Within r²SCAN, Li2PdAs2 (space group P21/c) is found to have a net magnetization of 0.0 μB/atom.

Within r²SCAN, RbTaS3 (space group P63mc) is found to have a net magnetization of 0.0 μB/atom.